Calculated properties

## CsTlHg2Sb2 in No. 164
DFT-r2SCAN results
heat of formation: -0.25 eV/atom

## copper aluminum ditelluride in No. 160
AM05 results
heat of formation: -0.13 eV/atom

## gallium antimonide in No. 225
WC results
heat of formation: 0.02 eV/atom
experiment: GaSb (F-43m): formation enthalpy -0.227 eV/atom (298 K)

## Zn2Si2SbPAs2 in C2
DFT-HSE06 results
remark: doubtful: it includes the strain energy of another functional's geometry
heat of formation: -0.22 eV/atom

## Ti3S3Se2Te in P3m1
rev-vdW-DF2 results
heat of formation: -1.10 eV/atom

## FeSi5 in No. 140
DFT (LDA) results
remark: doubtful: it includes the strain energy of another functional's geometry
heat of formation: 0.00 eV/atom

## PtAu2AgIn2 in No. 160
MS-B86bl results
remark: doubtful: it includes the strain energy of another functional's geometry
heat of formation: -0.08 eV/atom

## Mn4Co2PdNi in No. 38
DFT-HSE06 results
remark: doubtful: it includes the strain energy of another functional's geometry
heat of formation: -0.25 eV/atom

## PdCuPSeS in No. 36
BEEF-vdW results
heat of formation: -0.27 eV/atom

## InB3PBi3 in No. 25
LAK results
remark: doubtful: it includes the strain energy of another functional's geometry
heat of formation: 0.64 eV/atom

## TaPd4 in No. 87
DFT-r2SCAN results
heat of formation: -0.40 eV/atom

## L12 TaRh3
DFT-HSE06 results
heat of formation: -0.80 eV/atom

## tin monosulfide in No. 221
DFT-r2SCAN results
heat of formation: -0.09 eV/atom
experiment: SnS (Pnma): formation enthalpy -0.5182 eV/atom (298 K)

## Li4Cl2IBr in I-4
DFT-r2SCAN results
heat of formation: -1.87 eV/atom

## NiAg3InBi in No. 156
DFT (LDA) results
remark: doubtful: it includes the strain energy of another functional's geometry
heat of formation: 0.17 eV/atom

## WNi2 in No. 12
PET-OMat-S (machine-learned potential) results
heat of formation: 0.01 eV/atom

## TaTi5Fe4Cu2 in I4/mmm
DFT-PBEsol results
heat of formation: -0.28 eV/atom

## Ba2Pd6SiAs in No. 166
DFT-PBEsol results
heat of formation: -0.68 eV/atom

## YInHf2O7 in Imma
DFT-r2SCAN results
heat of formation: -3.26 eV/atom

## TiZr3S4Se4 in No. 156
DFT (LDA) results
remark: doubtful: it includes the strain energy of another functional's geometry
heat of formation: -1.28 eV/atom

## Au2GeS3 in No. 44
DFT-HSE06 results
remark: doubtful: it includes the strain energy of another functional's geometry
heat of formation: -0.02 eV/atom

## LaPdGa in No. 187
AM05 results
heat of formation: -0.80 eV/atom

## AgAlTiSe4 in No. 82
DFT-HSE06 results
heat of formation: -0.87 eV/atom

## In3Al4As4Bi3 in No. 160
vdW-DF-C09 results
remark: doubtful: it includes the strain energy of another functional's geometry
heat of formation: -0.10 eV/atom